Calculated properties

P21/c LaTaO4(100) on F-43m SiGe(110) by r2SCAN+rVV10 with HSE06 band edges -> VBM of LaTaO₄ relative to SiGe -3.85 eV, CBM of LaTaO₄ relative to SiGe 0.139 eV